{"compound": "AsCa2I2Mg2P", "space_group": "P2/m, #10", "method": "DFT-LDA", "remark": "doubtful: the cell and its end members may not have kept one structure", "enthalpy of mixing ΔH_mix from the P2/m end members Ca4PAsI2 and Mg4PAsI2 [meV atom⁻¹]": 2.240}
{"compound": "Ca3MgPAsI2", "space_group": "Pm", "method": "HSE06 hybrid DFT", "enthalpy of mixing ΔH_mix from the P2/m end members Ca4PAsI2 and Mg4PAsI2 [meV atom⁻¹]": -20.26, "harmonic mean of the directional hole effective masses [m_0]": 0.585, "Hill shear modulus [GPa]": 19.04, "aggregate Young's modulus Y (VRH) [GPa]": 47.35, "Γ-point frequency of the computational cell's topmost phonon branch [cm-1]": 301.3, "ν_VRH": 0.243}